DFT results

[r²SCAN] monoclinic Hf3C2O [C2/m], Cl_i (remark: with one O atom pushed out of its site): V(host + one Cl atom) − V(host) = 21.8 Å3